DFT results

BLYP run on monoclinic Al2CaO4 (P21/m) (remark: doubtful: it includes the strain energy of another functional's geometry) finished: energy of formation = -3.3 eV/atom; vs experimental value: Al2CaO4 (P21/c): formation enthalpy = -2327 kJ/mol (298 K)
GGA-PBEsol run on MgCdZnO3 (P2/m) finished: energy of formation = -1.7 eV/atom
SevenNet-l3i5 (machine-learned potential) run on tetragonal BiZr2O2 (I4/mmm) finished: energy of formation = -2.0 eV/atom
r²SCAN run on trigonal W4NbCN4 (P3m1) finished: energy of formation = -0.4 eV/atom
GGA-PBEsol run on orthorhombic WMgCa2N4 (Pmn21) finished: energy of formation = -1.1 eV/atom
r2SCAN-L run on tetragonal GaPdZr2 (P4/mmm) (remark: doubtful: it includes the strain energy of another functional's geometry) finished: energy of formation = -0.5 eV/atom
r²SCAN run on tetragonal ordered PbS0.6Se0.4 (I4/mmm) finished: energy of formation = -0.7 eV/atom
r²SCAN run on orthorhombic In2CuAu8 (Immm) finished: energy of formation = -0.1 eV/atom
HSE run on NiCu4Al5 (P4/mmm) (remark: doubtful: it includes the strain energy of another functional's geometry) finished: energy of formation = -0.3 eV/atom
GGA-PBEsol run on AgPd5InSb (I4mm) finished: energy of formation = -0.3 eV/atom
rVV10 run on PbRuO3 (P21/m) finished: energy of formation = -1.1 eV/atom
r2SCAN+D3(BJ) run on trigonal BeSrAsH (P3m1) finished: energy of formation = -0.9 eV/atom
LDA run on rhombohedral In6Au2AgNi3Pd3 (R3) (remark: doubtful: it includes the strain energy of another functional's geometry) finished: energy of formation = -0.3 eV/atom
r2SCAN+rVV10 run on orthorhombic CoNb2TiHf3Sb2 (Amm2) finished: energy of formation = -0.4 eV/atom
r2SCAN-L run on tetragonal Pd4Pt2Y2B (I4/mmm) (remark: doubtful: it includes the strain energy of another functional's geometry) finished: energy of formation = -0.9 eV/atom
r²SCAN run on orthorhombic CsH2PO4 (Fdd2) finished: energy of formation = -2.0 eV/atom; vs experimental value: CsH2PO4 (P21/m): formation enthalpy = -374 kcal/mol (298 K)
MACE-MPA-0 (machine-learned potential) run on tetragonal ZnAuCa4 (P4/mmm) finished: energy of formation = -0.4 eV/atom
r²SCAN run on monoclinic ordered Mg0.5Cd0.25Hg0.25Se0.25Te0.75 (Pm) finished: energy of formation = -0.8 eV/atom
LDA run on orthorhombic Sn2Cr2AgCuSe8 (Imm2) (remark: doubtful: it includes the strain energy of another functional's geometry) finished: energy of formation = -0.3 eV/atom
r²SCAN run on Mo6SbAs (Pm-3) finished: energy of formation = 0.1 eV/atom
r²SCAN run on Ru3Pt2Ni (P3m1) finished: energy of formation = 0.1 eV/atom
vdW-DF3-opt1 run on ScIn3AlN5 (Imm2) (remark: doubtful: it includes the strain energy of another functional's geometry) finished: energy of formation = -0.7 eV/atom
r2SCAN+rVV10+SOC run on orthorhombic GaCsH4 (Pnma) (remark: doubtful: it includes the strain energy of another functional's geometry) finished: energy of formation = -0.3 eV/atom
r²SCAN run on tetragonal Fe4MoHf5 (P4/mmm) finished: energy of formation = -0.1 eV/atom